Computed values

monoclinic In4GaS6 in Cc, No. 9 by r²SCAN+rVV10 → mean In Bader volume 21.4 Å^3, mean Ga Bader volume 12.3 Å^3, mean S Bader volume 30.1 Å^3
rhombohedral CdS in R3m, No. 160 by r²SCAN+rVV10 → mean Cd Bader volume 20.5 Å^3, mean S Bader volume 29.6 Å^3
orthorhombic Pd2Te3 in Cmcm, No. 63 by r²SCAN+rVV10 → mean Pd Bader volume 20.9 Å^3, mean Te Bader volume 32.6 Å^3
cubic TiFeCuGa in F-43m, No. 216 by r2SCAN → mean Ti Bader volume 10.0 Å^3, mean Fe Bader volume 14.2 Å^3, mean Cu Bader volume 13.8 Å^3, mean Ga Bader volume 14.5 Å^3
Ag8GeS6 in Pna21 by r2SCAN → mean Ag Bader volume 19.3 Å^3, mean Ge Bader volume 12.4 Å^3, mean S Bader volume 22.5 Å^3
MnTi6S12 in C2/m by r2SCAN → mean Mn Bader volume 10.9 Å^3, mean Ti Bader volume 8.9 Å^3, mean S Bader volume 24.9 Å^3
cubic HfTcCoSn in F-43m, No. 216 by r2SCAN → mean Hf Bader volume 13.1 Å^3, mean Tc Bader volume 18.9 Å^3, mean Co Bader volume 14.5 Å^3, mean Sn Bader volume 17.4 Å^3
orthorhombic Y2Te2Se in Ibam, No. 72 by r²SCAN+rVV10 → mean Y Bader volume 16.4 Å^3, mean Te Bader volume 44.0 Å^3, mean Se Bader volume 31.7 Å^3
hexagonal Ta2GeC in P63/mmc, No. 194 by r2SCAN → mean Ta Bader volume 12.9 Å^3, mean Ge Bader volume 19.3 Å^3, mean C Bader volume 11.5 Å^3
tetragonal Cs3TeF8 in I-42m, No. 121 by r2SCAN → mean Cs Bader volume 36.6 Å^3, mean Te Bader volume 9.8 Å^3, mean F Bader volume 15.0 Å^3
Ti4Ir5Zn in P4/mmm by r2SCAN → mean Ti Bader volume 8.8 Å^3, mean Ir Bader volume 20.2 Å^3, mean Zn Bader volume 10.2 Å^3
orthorhombic Ni14PtZn in Amm2, No. 38 by r2SCAN → mean Ni Bader volume 10.7 Å^3, mean Pt Bader volume 16.3 Å^3, mean Zn Bader volume 10.0 Å^3
HfTi4Os in C2/m by r2SCAN → mean Hf Bader volume 18.1 Å^3, mean Ti Bader volume 13.7 Å^3, mean Os Bader volume 29.7 Å^3
triclinic C10H12CuN4O6S2 in P-1, No. 2 by r²SCAN+rVV10 → mean Cu Bader volume 10.7 Å^3, mean C Bader volume 7.9 Å^3, mean O Bader volume 16.2 Å^3, mean N Bader volume 14.3 Å^3, mean H Bader volume 4.2 Å^3, mean S Bader volume 23.7 Å^3
Li2SrCl4 in I-42d by r2SCAN → mean Li Bader volume 3.8 Å^3, mean Sr Bader volume 18.4 Å^3, mean Cl Bader volume 34.1 Å^3
tetragonal EuCr2As2 in I4/mmm, No. 139 by r2SCAN → mean Eu Bader volume 20.3 Å^3, mean Cr Bader volume 13.5 Å^3, mean As Bader volume 26.3 Å^3
triclinic Na3NiO3 in P-1, No. 2 by r²SCAN+U → mean Na Bader volume 8.9 Å^3, mean Ni Bader volume 11.1 Å^3, mean O Bader volume 18.8 Å^3
monoclinic Na6W6O19(SeO3)2 in C2, No. 5 by r2SCAN → mean Na Bader volume 8.8 Å^3, mean W Bader volume 9.1 Å^3, mean Se Bader volume 14.9 Å^3, mean O Bader volume 15.0 Å^3
trigonal AgNbTeO6 in P-31c, No. 163 by r2SCAN → mean Ag Bader volume 19.0 Å^3, mean Nb Bader volume 9.2 Å^3, mean Te Bader volume 8.7 Å^3, mean O Bader volume 14.4 Å^3
orthorhombic Ba2B2O5 in Immm, No. 71 by r2SCAN → mean Ba Bader volume 27.1 Å^3, mean B Bader volume 1.8 Å^3, mean O Bader volume 19.2 Å^3
tetragonal RaHAt in P4/nmm, No. 129 by r²SCAN+rVV10 → mean Ra Bader volume 31.8 Å^3, mean H Bader volume 13.3 Å^3, mean At Bader volume 51.8 Å^3
CaFe2O4-type CaGa2O4 by r2SCAN → mean Ca Bader volume 10.6 Å^3, mean Ga Bader volume 7.1 Å^3, mean O Bader volume 11.7 Å^3
tetragonal Ca4Co3In16 in P4/mmm, No. 123 by r2SCAN → mean Ca Bader volume 14.4 Å^3, mean Co Bader volume 16.4 Å^3, mean In Bader volume 26.4 Å^3
Pt6Zn5Si in Immm by r2SCAN → mean Pt Bader volume 18.2 Å^3, mean Zn Bader volume 10.3 Å^3, mean Si Bader volume 8.8 Å^3
rhombohedral FeAuF6 in R-3, No. 148 by r²SCAN+U → mean Fe Bader volume 7.1 Å^3, mean Au Bader volume 14.9 Å^3, mean F Bader volume 14.3 Å^3
monoclinic Cs2Mo2O7 in C2/m, No. 12 by r²SCAN+rVV10 → mean Cs Bader volume 36.7 Å^3, mean Mo Bader volume 11.9 Å^3, mean O Bader volume 20.0 Å^3
hexagonal V4GeC2S in P-6m2, No. 187 by r2SCAN → mean V Bader volume 8.6 Å^3, mean Ge Bader volume 18.9 Å^3, mean C Bader volume 11.0 Å^3, mean S Bader volume 16.5 Å^3
K3HgF7 in Cm by r2SCAN → mean K Bader volume 19.6 Å^3, mean Hg Bader volume 14.6 Å^3, mean F Bader volume 16.0 Å^3
orthorhombic V2WCr2 in Cmcm, No. 63 by r2SCAN → mean V Bader volume 11.1 Å^3, mean W Bader volume 18.3 Å^3, mean Cr Bader volume 12.6 Å^3
triclinic MgV2(PO4)2(OH)2 in P-1, No. 2 by r²SCAN+U → mean Mg Bader volume 4.6 Å^3, mean V Bader volume 8.0 Å^3, mean H Bader volume 1.9 Å^3, mean P Bader volume 2.8 Å^3, mean O Bader volume 14.7 Å^3
trigonal Ra2SrN2 in P-3m1, No. 164 by r²SCAN+rVV10 → mean Ra Bader volume 37.9 Å^3, mean Sr Bader volume 18.6 Å^3, mean N Bader volume 19.9 Å^3
cubic RhGaSn in F-43m, No. 216 by r2SCAN → mean Rh Bader volume 20.8 Å^3, mean Ga Bader volume 15.8 Å^3, mean Sn Bader volume 20.2 Å^3